Computed values

[PBEsol] ordered Ta0.2Nb0.8 in R-3m: B0 = 187 GPa
[PET-OMat-S+D3(BJ) (machine-learned potential)] Sc2MgGeN4 in I-42m: B0 = 143 GPa
[PBEsol] GaAlIn2S2TeSe in Pm: B0 = 27 GPa
[r²SCAN] Pt4GeSi in P4/mmm: B0 = 209 GPa
[PBEsol] PdFe5Pt2 in I4/mmm: B0 = 197 GPa
[HSE06] InZr3B4 in Pmmm: B0 = 157 GPa
[MACE-MPA-0 (machine-learned potential)] SnPt2Mg in I4/mmm (remark: doubtful: it relaxed to a cell whose proportions differ from the given one's by over 8%): B0 = 122 GPa
[PBEsol] Mn3MgSTe3 in Amm2 (remark: not the ground state): B0 = 45 GPa